formula, space group, system, method, remark, result, observed
LiVF6, No. 12, +1.2% [001] uniaxial strain, DFT (r2SCAN), without LO-TO splitting, highest zone-center phonon frequency 688 cm⁻¹, -
Ti2NbSi3, No. 187, -, vdW-DF3-opt1, doubtful: it includes the strain energy of another functional's geometry, formation energy -0.43 eV per atom, -
Ba2HfS2Te2, I4/mmm, -, DFT-PBEsol, -, volume 30.1 Å³ per atom, -
Al4GeSnO10, No. 38, -, SevenNet-0+D3(BJ) (machine-learned potential), -, bulk modulus 181 GPa, -
TePBr, No. 156, -, DFT (LDA), -, volume 24.9 Å³ per atom, -
Y2SnAlC, No. 123, -, PET-OMat-S (machine-learned potential), -, volume 20.4 Å³ per atom, -
Rb2Ga2Br5Cl, No. 1, -, PET-OMat-S (machine-learned potential), -, volume 39.6 Å³ per atom, -
YHfPt4Si2, No. 187, using the YHfPt4Ga2 cell parameters, DFT-PBEsol, -, resistivity at 300 K 13.7 μΩ cm, -
Co3CdN, No. 221, -, DFT-PBEsol, -, density of states within about 0.2 eV of the Fermi level 1.006 states/eV per atom; spin polarisation near the Fermi level -44.98 %; largest spin moment on one atom 0.994 μB, -
CsYS2O8, No. 164, -, SevenNet-0 (machine-learned potential), without LO-TO splitting, highest zone-center phonon frequency 1199 cm⁻¹, -
La2PtCuGe2, No. 187, -, LAK, -, formation energy -0.96 eV per atom, -
trigonal BaSi2, P-3m1, -, GAM, doubtful, "resistivity times mean free path, ρλ (in the basal plane) 11.07 10⁻¹⁶ Ω m²; resistivity times mean free path, ρλ (along c) 28.67 10⁻¹⁶ Ω m²", -
WMo7, No. 139, -, optB88-vdW, -, volume 15.9 Å³ per atom, -
ZrGe2O6, P-31m, -, DFT (r2SCAN), without LO-TO splitting, highest zone-center phonon frequency 767 cm⁻¹, -
Zr2WMo3, No. 166, -, PET-OMat-S (machine-learned potential), -, lowest optical phonon at the zone centre (negative if imaginary) 145.8 cm⁻¹, -
Zr2RhP, Amm2, -, AM05, -, formation energy -1.09 eV per atom, -
Al2AsSb, No. 160, -, r2SCANh, -, calculated band gap 1.31 eV, -
SrMgIn2Al, No. 119, -, BEEF-vdW, -, calculated band gap 0.00 eV, -
MnRh2Al3, P4/mmm, -, LDA (VWN), -, density of states within about 0.2 eV of the Fermi level 0.378 states/eV per atom; spin polarisation near the Fermi level -7.96 %; largest spin moment on one atom 2.190 μB, -
TaNbPt2, No. 12, under biaxial strain of +2.4% in the (001) plane, r2SCAN+SOC, -, volume 16.7 Å³ per atom, -
Cs2LiInCl6, No. 164, -, DFT-PBEsol, -, hole mass (harmonic mean over directions) 1.806 m_e; shear modulus (Hill average) 5.82 GPa; Young's modulus (Hill average) 15.33 GPa; elastic constant C11 27.50 GPa; elastic constant C12 9.27 GPa, -
KLiZnTe2, No. 119, -, DFT (LDA), doubtful, hole mass (harmonic mean over directions) 0.644 m_e, -
NaReCl6, No. 148, -, rev-vdW-DF2, -, net magnetic moment 0.25 μB per atom, -
Sc4CSeS2, No. 10, -, hybrid DFT (HSE06), -, calculated band gap 0.00 eV, -
YbLu3Co8, No. 115, -, PBEsol+SOC, 4f moments left out, "density of states within about 0.4 eV of the Fermi level 1.223 states/eV per atom; largest spin moment on one atom 1.118 μB; largest orbital moment on one atom, in size 0.088 μB; energy of mixing from YbCo2 and LuCo2 in the Fd-3m structure -12.83 meV/atom", -
AlB2-type hafnium diboride, No. 191, -, WC, -, formation energy -1.06 eV per atom, formation enthalpy = -326.4 kJ/mol
CuZnAl4, No. 141, -, DFT (r2SCAN), -, resistivity at 300 K 7.1 μΩ cm, -
BaZn3O4, No. 65, -, MACE-MPA-0 (machine-learned potential), -, volume 16.6 Å³ per atom, -
InGaAl6N8, No. 156, -, DFT-PBEsol, -, volume 11.2 Å³ per atom, -
CoNi3, No. 166, -, EAM (force field), without LO-TO splitting, highest zone-center phonon frequency 309 cm⁻¹, -
WRu2In, No. 123, -, DFT-PBEsol, -, volume 15.5 Å³ per atom, -
La4Rh4PbSi3, I4mm, -, PET-MAD-S 1.6 (machine-learned potential), without LO-TO splitting, highest zone-center phonon frequency 294 cm⁻¹, -